DFT results

With harmonic transition-state theory on optB88-vdW//rev-vdW-DF2, we obtain for SiH3CH3(ads) → SiH2CH3(ads) + H(ads) on Si-terminated RhSi(011) (MnP type, axes b < a < c) (remark: the same calculation in rev-vdW-DF2 missed its lab check on barriers) a log10(kf/s⁻¹) at 200 °C of 12.3, a log10(kf/s⁻¹) at 300 °C of 12.4, a log10(kf/s⁻¹) at 400 °C of 12.4, a log10 of the backward rate constant in site⁻¹ s⁻¹ at 300 °C and unit coverages of 4.4 and a log10 of the reactive sticking coefficient at 300 °C of -0.1.
With a mean-field microkinetic model on optB88-vdW//rev-vdW-DF2 (worse than guessing on published processes), we obtain for thermal ALD of CoSi on Co/Si-terminated CoSi(100) from CoH(PF3)4, then SiH2Cl2 (doses: 10 Pa for 2 s then 100 Pa for 10 s, with 5 s purges) (remark: this model missed its lab check; growth from the precursor alone may be false; no growth of CoSi; that may be false, as this functional puts deposition too far uphill; not yet steady) a net Co deposition per ALD cycle at 200 °C of 0.00 atoms/nm², a net Si deposition per ALD cycle at 200 °C of 0.0078 atoms/nm², a net Co deposition per ALD cycle at 300 °C of 0.013 atoms/nm², a net Si deposition per ALD cycle at 300 °C of 0.027 atoms/nm², a net Co deposition per ALD cycle at 400 °C of 0.025 atoms/nm² and a net Si deposition per ALD cycle at 400 °C of 0.051 atoms/nm².